{"formula": "Zn(C2H5)2 adsorbed on the (111) surface of Rh precovered with 2.5 Me-amd per nm²", "case": "1.57 nm² cell, Me-amd: N,N'-dimethylacetamidinate", "xc": "rev-vdW-DF2", "remark": "this method missed its lab check on clean surfaces; it may split as it lands", "E_ads (negative if bound) [eV]": -0.87}
{"formula": "AlH3(N(CH3)3)* on I-precovered Mo(110) (5.3 I/nm²)", "case": "surface cell area 1.12 nm²", "xc": "RPBE//rev-vdW-DF2", "remark": "the same calculation in rev-vdW-DF2 missed its lab check on clean surfaces; it may split as it lands", "E_ads (negative if bound) [eV]": -0.98}